| formula | symmetry | case | method | remark | result |
|---|---|---|---|---|---|
| Mn5Ga6 | Immm | (010) surface, 9.2 Å film | r2SCAN+rVV10 | - | net spin moment 1.63 μB/atom |
| Y2ScGa6 | P-31m | neutral Ga on the Sc site, 54 atoms/cell | hybrid DFT (HSE06) | - | average DOS within approximately ±0.4 eV of the Fermi level 0.338 states/eV per atom |
| Hf3MoRu2 | - | (110)-oriented film, ~11 Å thick, outermost Ru replaced by Ir | DFT (r2SCAN) | - | work function 4.32 eV |
| Ti3MoCo2SiGe2 | Pm | - | SevenNet-0 (machine-learned potential) | - | volume 14.3 Å³ per atom |
| Zr2TiS4Se2 | Cm | - | optB88-vdW | doubtful: it includes the strain energy of another functional's geometry | formation enthalpy -1.62 eV per atom |
| SC16 GaAs | Pa-3 | Bi incorporated on the Ga sublattice, on 1 of 16 sublattice sites | TM | doubtful: it includes the strain energy of another functional's geometry | substitutional energy 1.18 eV |
| Ti4Nb3 | I4/mmm | (101) slab, 9.7 Å thin film | DFT-PBEsol | - | average DOS within approximately ±0.2 eV of the Fermi level 1.574 states/eV per atom |
| Cs2KCrBr6 | Fm-3m | (110) slab, 7.9 Å thin film | DFT (r2SCAN) | - | IP 6.02 eV |
| Bi3GaO6 | P21/c | (001) slab, 8.1 Å thin film | hybrid DFT (HSE06) | - | CBM depth below vacuum 2.31 eV |
| ScIn2AlN4 | R3m | (11-20) slab, 4.7 Å thin film | r2SCAN+D3(BJ)-ATM | - | calculated band gap Eg 0.00 eV |
| ZrPdSi | Pnma | Mn substituting for Pd, 1 in 8 | MACE-MPA-0 (machine-learned potential) | - | substitutional energy 0.96 eV |
| TaSn4S6Se4 | P3m1 | In incorporated on the Sn sublattice (site 2 of 4), on 1 of 12 sublattice sites | HSE06+D3(BJ) | - | average DOS within approximately ±0.4 eV of the Fermi level 0.312 states/eV per atom |
| CaRhNiSi2 | I-4m2 | (100) slab, 5.9 Å thin film | DFT (r2SCAN) | - | surface energy 1.56 J/m² |
| Cs6Sn2Bi3Sb3 | P1 | - | DFT-PBEsol | doubtful: it relaxed to a cell whose proportions differ from the given one's by over 8% | average DOS within approximately ±0.4 eV of the Fermi level 0.180 states/eV per atom; mixing energy relative to Cs3SnSb3 and Cs3SnBi3 in the Cm structure 4.05 meV/atom |
| BiGaO3 | P21/c | - | SevenNet-0 (machine-learned potential) | - | compression modulus 48 GPa |
| AcCdAsO | P4/nmm | - | rSCAN | - | calculated band gap Eg 1.36 eV |
| Ti2Nb2C3 | C2/m | (001) surface, 15.8 Å film | DFT (r2SCAN) | - | average nearest-neighbor distance 2.108 Å; distance between the top and bottom atomic planes of the slab 14.23 Å; minimum nearest-neighbour distance 2.036 Å |
| Nb2Co2In | P4/mbm | (100) slab, 14.0 Å thin film | r2SCAN+rVV10 | - | work function 4.23 eV |
| YLu7C3N | Cm | - | DFT-PBEsol | - | average DOS within approximately ±0.4 eV of the Fermi level 0.663 states/eV per atom; mixing energy relative to Y8C3N and Lu8C3N in the R-3m structure 2.121 meV/atom |
| Au5AgSb | P4/mmm | neutral Au on the Ag site, 28 atoms/cell | DFT-PBEsol | - | average DOS within approximately ±0.4 eV of the Fermi level 0.361 states/eV per atom |
| ScFe3 | R-3m | Al incorporated on the Fe sublattice (site 2 of 3), doped with 2.78% aluminum | DFT (r2SCAN) | - | lattice parameter along the a axis 4.978 Å; lattice parameter c 23.96 Å; ⟨d⟩ from the doped site to its 6 NNs 2.489 Å; ΔV_atom/V_atom 0.389 % |
| GaAlS3 | R32 | P substituting for S (site 1 of 2), 1 in 24 | DFT (r2SCAN) | - | substitutional energy 2.37 eV |
| CsCdAs | P4/nmm | - | r2SCAN+rVV10 | - | conduction-band effective mass 0.24 m_0 |
| Ta2RuCo5 | Cmmm | - | r2SCAN+SOC | - | average DOS within approximately ±0.4 eV of the Fermi level 0.926 states/eV per atom |